DFT results

Compound & Space group & System & Theory & Remark & Result \\
\hline
Y3Rh2Ag intermetallic & P4/mmm & under biaxial strain of +0.75% in the (001) plane & r²SCAN & without LO-TO splitting & highest phonon wavenumber at q = 0 (without LO–TO splitting) 193 cm^-1 \\
Nb3Au2 intermetallic & I4/mmm & - & r²SCAN & - & average DOS within approximately ±0.2 eV of the Fermi level 0.652 states/eV per atom \\